Simulation summary

Formula  Space group  System  Theory  Calculated VBM–CBM gap [eV]
Al2MnGe(0 0 1)  Cmcm, #63  slab thickness = 11.8 Å  HSE12  0.00
Cu2Ag(11-20)  P3112, #151  slab thickness = 8.4 Å  AM05  0.00
Mn2Hf  P63/mmc, #194  -  HSE03  0.00
Zr8C3N2(1 1 0)  C2/m, #12  slab thickness = 16.7 Å  HSE06 hybrid DFT  0.00
TiHfN2  I41/amd, #141  -  DFT-LDA  0.00
OsCrTlO6(11-20)  P312, #149  slab thickness = 5.1 Å  HISS  3.67
Cs2GeBr6(1 1 1)  Fm-3m, #225  slab thickness = 12.3 Å  HISS+SOC  2.66
MoRhP  Pnma  -  HSE06 hybrid DFT  0.00